Tl2MnSiSe4 [No. 121] by HISS => theoretical band gap 1.35 eV
BaSe2O [P-421m] by r²SCAN+D4 => theoretical band gap 0.24 eV
In3GaAl4SbAs7 [No. 6], biaxially strained by +2.4% in the (100) plane by r²SCAN => theoretical band gap 0.39 eV
Sr2UCdO6 [No. 225] by HSE06 => theoretical band gap 3.61 eV
Cu3TaS3Te [No. 160], +2% strain along [1-100], no Poisson relaxation by B3LYP => theoretical band gap 2.91 eV
In3AlN3Sb [No. 156] by HSEsol => theoretical band gap 0.00 eV
Mn6CN2 [No. 162], at 10 GPa by HSE06 => theoretical band gap 0.00 eV
Fe6GaCd [No. 123] by BEEF-vdW => theoretical band gap 0.00 eV